{"formula": "TiWMn4", "sg": "F-43m", "case": "Zr-on-Ti substitution (Zr_Ti), sublattice concentration 1/4", "xc": "r2SCAN+rVV10", "substitutional energy [eV]": 0.61}
{"formula": "Hf6C5", "sg": "R-3m", "case": "neutral Hf vacancy (V_Hf) (site 3 of 3), supercell size: 33 atoms, chemical potential limit: C-rich", "xc": "PET-MAD-S 1.6 (machine-learned potential)", "defect formation enthalpy ΔHf [eV]": 3.31}
{"formula": "V4Pd", "sg": "Fmmm", "case": "(100) surface, 6.1 Å film", "xc": "WC", "density of states within about 0.2 eV of the Fermi energy [states/eV per atom]": 1.100, "spin polarisation near the Fermi level [%]": 12.25, "largest atomic spin magnetic moment [μB]": 1.618}
{"formula": "Sn3Si5", "sg": "P3m1", "case": "neutral Sn vacancy (next to 4 Sn), 32-atom cell, Sn-rich", "xc": "DFT-PBEsol", "defect formation enthalpy ΔHf [eV]": -0.38}
{"formula": "Nb2TiVO8", "sg": "Imm2", "case": "F substituting for O (site 1 of 4), 1 in 24", "xc": "r2SCAN+rVV10", "density of states within about 0.4 eV of the Fermi energy [states/eV per atom]": 0.310, "spin polarisation near the Fermi level [%]": 65.55, "total spin moment per cell [μB]": 9.992, "largest atomic spin magnetic moment [μB]": 1.950}
{"formula": "Ti4Pt4GeSi3", "sg": "R3m", "case": "neutral Pt-on-Ti antisite (Pt_Ti) (site 1 of 4), calculated in a cell of 36 atoms", "xc": "DFT-HSE06", "remark": "doubtful", "computed largest energy gap near the Fermi level [eV]": 0.606}
{"formula": "BaIrAs2", "sg": "Cmcm", "xc": "DFT-PBEsol", "wavenumber of the lowest-lying optical phonon at the Brillouin zone centre (negative if imaginary) [cm^-1]": 64.73}
{"formula": "HfTiZr8In2", "sg": "C2/m", "xc": "DFT-r2SCAN", "transverse sound velocity vt of the polycrystalline aggregate [km/s]": 2.333, "Debye temperature from elastic constants [K]": 276.6}
{"formula": "MgPbSSe", "sg": "P-6m2", "xc": "SevenNet-0 (machine-learned potential)", "C11 [GPa]": 70.82, "C12 [GPa]": 50.08, "C13 [GPa]": 39.13, "C33 [GPa]": 124.3, "C44 [GPa]": -11.68}
{"formula": "Ca5Pd4Ag (101)", "sg": "P4/mmm", "case": "film 13.7 angstroms in thickness", "xc": "HISS", "work function [eV]": 3.35}
{"formula": "corundum-type Ti2O3", "xc": "DFT-PBEsol", "remark": "doubtful: the average over energy may be far from the value at the Fermi level itself, and can even change the other way", "density of states within about 0.4 eV of the Fermi energy [states/eV per atom]": 0.586}
{"formula": "Cu2Al", "case": "slab model of the (10-10) surface, thickness ≈ 11 Å, indexed as {211} in the underlying cubic cell", "xc": "DFT-PBEsol", "unit-cell parameter a [Å]": 4.108, "b-axis length [Å]": 5.033, "mean nearest-neighbor separation [Å]": 2.459, "separation of the outermost nuclei along the surface normal [Å]": 9.283}
{"formula": "In2Al3GaP3As3", "sg": "P1", "xc": "DFT-r2SCAN", "computed electronic band gap [eV]": 1.21}
{"formula": "Sc2Ag2SnS6 (010)", "sg": "C2/m", "case": "film 16.7 angstroms in thickness", "xc": "DFT-r2SCAN", "VBM depth below vacuum [eV]": 5.28}
{"formula": "PdAuCuSn2", "case": "(11-20) film, about 9 Å thick (on the ordered crystal's own axes), with In for the outermost Sn", "xc": "DFT-HSE06", "work function [eV]": 4.50}
{"formula": "Nb3PdS6", "sg": "R-3", "xc": "DFT-HSE06", "remark": "doubtful: it includes the strain energy of another functional's geometry", "E_f [eV/atom]": -1.01}